Calculated properties

We ran r2SCAN meta-GGA on ZrMoZn4 (F-43m) and found that its unit-cell parameter a is 7.103 Å, its mass density is 8.315 g cm⁻³ and its mean NN distance is 2.646 Å.
When monoclinic Sr6SbAs2Br3 (C2/m) is calculated with DFT (PBEsol), the harmonic mean of the directional hole effective masses is 0.510 m₀, the G_Hill is 16.69 GPa, the Young's modulus (Voigt–Reuss–Hill average) is 41.77 GPa, the maximum phonon frequency at Γ (simulation cell) is 161.8 cm^-1, the mixing energy relative to Sr2SbBr and Sr2AsBr in the R-3m structure is 3.870 meV atom⁻¹ and the isotropic Poisson ratio (VRH) is 0.252.
We ran DFT (PBEsol) on rhombohedral La6MoS12 (R-3) and found that its bulk modulus B is 60 GPa.
When Sr4Au4As3P (Imm2) (-0.5% biaxial strain in the (001) plane) is calculated with MACE-MPA-0 (machine-learned potential), the atomic volume is 26 Å³/atom.